Simulation summary

the sodium–lanthanum neutral-atom pair in isolation (energies in the center-of-mass system, collision at zero impact parameter, lowest state found) was studied in scalar-relativistic LDA (remark: not checked against measurements), where its distance of closest approach (at 1 eV) equals 2.226 Å, its distance of closest approach (at 3 eV) equals 1.981 Å, its distance of closest approach (at 10 eV) equals 1.671 Å, its distance of closest approach (at 30 eV) equals 1.350 Å, its distance of closest approach (at 100 eV) equals 1.002 Å and its distance of closest approach (at 300 eV) equals 0.758 Å.

B3-type GaN with Lu at 33.3% cation-site occupancy (fully relaxed Ga32Lu16N48 supercell, one special quasi-random structure) was studied in HSE06 on r2SCAN+rVV10 geometries (remark: not checked against measurements), where its highest filled level relative to the wurtzite phase's (aligned at the anions) equals -0.09 eV and its lowest empty level relative to the wurtzite phase's (aligned at the anions) equals -0.12 eV.

SiMe3(NMe2) adsorbed on hydroxylated bixbyite Y2O3(111), with 3.1 bridging OH per nm² (molecular adsorption, coverage 0.52 nm⁻²) was studied in ωB97M-V//r2SCAN+rVV10 (remark: not checked against measurements), where its adsorption energy (negative if bound) equals -1.01 eV.

Within rev-vdW-DF2, an ordered monolayer of the alcohol C18H38O (R-OH → RO* + H*, R = octadecyl, H* on a surface anion) on clean anatase TiO2(101) surface (2-molecule cell, 3.45 molecules/nm²) (remark: this kind of calculation missed its lab check; protons moved, so the layer isn't quite the equation's product) is found to have a monolayer thickness (from the uncoated surface's top atom to the molecules', not counting H) of 15.5 Å.

Within B2GP-PLYP-D3(BJ)//ωB97X-D3(BJ), gaseous FeH2(CO)4 (name: tetracarbonyldihydridoiron) (remark: not checked against measurements; spin-contaminated) is found to have an adiabatic electron affinity (the anion is rearranged) of 0.71 eV.

the loss of one Cl atom from adsorbed AlCl3I to the Al/Sc-terminated Al3Sc(111) surface, leaving AlCl2I* and Cl* was studied in r2SCAN+rVV10//rev-vdW-DF2 (remark: this method puts whole depositions too far uphill), where its reaction energy (each species adsorbed separately) equals -0.78 eV.

Within r2SCAN+rVV10, interstitial Cr inside the layer in free-standing monolayer 2H-WS2 (remark: the same atoms are lower as another defect; not checked against measurements) is found to have a formation energy when neutral (from bcc Cr) of 4.84 eV.

benzene adsorbed on Si(100)-(2×1), with one H on each dimer atom (molecular adsorption, coverage 0.85 nm⁻²) was studied in HSE06-D3//r2SCAN+rVV10 (remark: not checked against measurements), where its adsorption energy (negative if bound) equals -0.36 eV.

Within r2SCAN+rVV10, Pca2_1 Hf0.5Zr0.5O2:(Gd,Si) with 12.5% Gd and 6.25% Si on the cation sublattice and 3.12% charge-compensating V_O on the O sublattice (stress-free, one Hf13Zr13Gd4Si2O62 SQS, homogeneous ferroelectric reversal, oxygen shifting across the cation planes via the Pbcm phase) (remark: a more distorted form of the stress-free polar phase is lower; 4f levels left out) is found to have a volume per cation site (at the transition state) of 33.80 Å³ and a theoretical band gap (at the transition state) of 3.95 eV.

Within a mean-field microkinetic model on r2SCAN+rVV10//rev-vdW-DF2 (worse than guessing on published processes), thermal TiAl ALD with the precursor Ti(CH3)Cl3 followed by the co-reactant Al(CH3)3 on aluminum-terminated γ-phase TiAl(110) (doses: 10 Pa for 2 s then 100 Pa for 10 s, with 5 s purges) (remark: this model missed its lab check; growth from the precursor alone may be false; the model has no sink for the precursor's carbon, so any that stays limits growth; saturation is unsure, as dense layers rebuild the surface; the slab's lower magnetic state isn't used; no growth of TiAl, with solid TiC favoured; that may be false, as this functional puts deposition too far uphill; the precursor alone deposits more if its residues can form a compound; not yet steady; the outcome rests on a by-product's vapour pressure, which is very unsure) is found to have a net Al growth per cycle (200 °C) of 0.034 atoms/nm² and a net Ti growth per cycle (200 °C) of 0.034 atoms/nm².

the silicon–calcium neutral-atom pair in isolation (state: lowest found, energy reference: free atoms) was studied in scalar-relativistic Hartree-Fock (remark: not checked against measurements), where its interaction energy (1 Å apart) equals 84.84 eV, its interaction energy (1.1 Å apart) equals 56.27 eV, its interaction energy (1.2 Å apart) equals 37.79 eV, its interaction energy (1.3 Å apart) equals 25.95 eV, its interaction energy (1.4 Å apart) equals 18.33 eV and its interaction energy (1.5 Å apart) equals 13.37 eV.

Within r2SCAN, C in an interstitial site at the coherent twin boundary with (111) twin plane in ruthenium (Ru) (Fm-3m, No. 225) (remark: not checked against measurements) is found to have a segregation energy (on the lowest site in the fault, negative if bound) of 0.880 eV and a segregation energy (on the lowest site near the fault, negative if bound) of 0.059 eV.